Calculated properties

DFT-PBEsol gives an Al atom occupying a Zn lattice site in Sc3Cu2Zn (P4/mmm) (1/4 substitution) a substitution energy of -0.17 eV.
vdW-DF2 predicts that a Cd atom occupying a Ga lattice site (next to 3 As and 1 Te) in Ga5As3Te3 (Pmm2) (1/15 substitution) (remark: doubtful: it includes the strain energy of another functional's geometry) has a substitution energy of 0.31 eV.
DFT-HSE06 gives Pb substituting for Sb in Rb2SbF5 (Cmcm) (1 in 4) (remark: doubtful: two programs disagree under PBEsol) a substitution energy of 2.20 eV.
DFT-PBEsol gives a Ta atom occupying a Ti lattice site in Ti3Nb2Ge3 (P6_3/mcm) (1/12 substitution) a substitution energy of 0.74 eV.